First-principles data

## C2HgN2 [I-42d, No. 122], at 2 GPa
r2SCAN+D3(BJ) results
change in volume: -11.23 %

## InAgZr [F-43m, No. 216]
DFT (PBEsol) results
bulk modulus: 103 GPa

## SrHOI [P63mc, No. 186], -2% biaxial strain in the (0001) plane
HSE06 hybrid DFT results
calculated band gap: 4.52 eV

## ZnLiRbF6 [P312, No. 149]
vdW-DF-C09 results
remark: without LO-TO splitting
highest zone-center phonon: 446 cm⁻¹

## Ti2NbN3 [Immm]
HSE06 hybrid DFT results
remark: without LO-TO splitting
highest zone-center phonon: 608 cm⁻¹

## YCaC4 [Cmmm, No. 65], +2% uniaxial strain along [001]
HSE06 hybrid DFT results
calculated band gap: 0.00 eV

## ZrCa6S8 [Fm-3m, No. 225]
HSE06 hybrid DFT results
volume: 24.2 Å³ per atom

## AuNaRb2O [P4/mmm, No. 123]
MACE-MPA-0 (machine-learned potential) results
volume: 29.4 Å³ per atom